First-principles data

## InMg14Sb in P-6m2, No. 187
MACE-MPA-0 (machine-learned potential) results
shear modulus (Hill average): 15.37 GPa
Young's modulus (Hill average): 40.82 GPa
elastic constant C11: 59.65 GPa
elastic constant C12: 28.70 GPa
elastic constant C13: 28.07 GPa
elastic constant C33: 66.57 GPa

## Bi3Te2Se in P3m1, No. 156, biaxially strained by -2.4% in the (0001) plane
PET-MAD-S 1.6+D3(BJ) (machine-learned potential) results
volume: 32.6 Å³/atom

## HgSr3 in Fm-3m, No. 225
DFT (r2SCAN) results
remark: doubtful: it includes the strain energy of another functional's geometry
formation energy: -0.06 eV/atom

## Cd3BeS3Se in P3m1
hybrid DFT (HSE06) results
calculated smallest direct gap: 2.037 eV

## SnTiSr2O6 in P4/mmm, No. 123
SCAN results
remark: doubtful: it includes the strain energy of another functional's geometry
formation energy: -3.01 eV/atom

## TaLuS4 in P-4m2, No. 115
SevenNet-0 (machine-learned potential) results
lowest optical phonon at the zone centre (negative if imaginary): 76.06 cm⁻¹

## HfGe2SiO8 in Pmmm, No. 47, [001] axis strained uniaxially by +1.5%
DFT (PBEsol) results
calculated smallest direct gap: 1.509 eV

## Zn5S3Se2 in R3m, No. 160
PBEsol+D3 results
calculated smallest direct gap: 1.716 eV